{"formula": "orthorhombic iron(II,III) oxide", "sg": "Imma", "xc": "PBE+U", "ρ [g/cm3]": 4.96, "experiment": "Fe3O4 (magnetite, inverse spinel, Fd-3m): density 5.18 g/cm³"}
{"formula": "orthorhombic Al2Ti3Sc3Ge2", "sg": "Pmm2", "xc": "DFT (PBE)", "E_f [eV atom⁻¹]": -0.57}
{"formula": "hexagonal Zn2CuGdP3", "sg": "P6_3/mmc", "xc": "r2SCAN meta-GGA", "ρ [g/cm3]": 5.57, "formation energy ΔE_cp relative to the most competing phases [meV atom⁻¹]": 118, "E_coh [eV atom⁻¹]": 3.61, "density of states at the Fermi level [per eV per atom]": 0.18}
{"formula": "LiLaTi2O6", "sg": "R32", "xc": "r2SCAN meta-GGA", "volume [Å^3/atom]": 11.2}
{"formula": "rhombohedral MnSr2TeO6", "sg": "R-3", "xc": "r²SCAN+U", "volume [Å^3/atom]": 13.0}
{"formula": "RbZnBr3", "sg": "Pm-3m", "xc": "r²SCAN+rVV10", "E_f [eV atom⁻¹]": -1.36}
{"formula": "tetragonal Pt5CuO8", "sg": "P-4m2", "xc": "DFT (PBEsol)", "volume [Å^3/atom]": 12.1}
{"formula": "perovskite potassium tantalate", "xc": "G0W0 with the Bethe-Salpeter equation (from r²SCAN)", "lowest direct excitonic transition energy from G₀W₀ and the Bethe–Salpeter equation [eV]": 4.34, "calculated E_b of the optical-gap exciton [eV]": 0.24}
{"formula": "monoclinic ordered SmMg3.25Cd0.75Ni", "sg": "P2/m", "xc": "r2SCAN meta-GGA", "E_f [eV atom⁻¹]": -0.18}
{"formula": "tetragonal Sn2MoNb4Ta", "sg": "P-4m2", "xc": "r²SCAN+rVV10", "calculated energy band gap [eV]": 0.00}
{"formula": "trigonal strontium magnesium niobate", "sg": "P-3c1", "xc": "r2SCAN meta-GGA", "net spin moment [Bohr magnetons per atom]": 0.00}
{"formula": "orthorhombic TaAgTl2S4", "sg": "Fddd", "xc": "HSE06 hybrid DFT", "calculated minimum vertical gap between the valence and conduction bands [eV]": 2.90}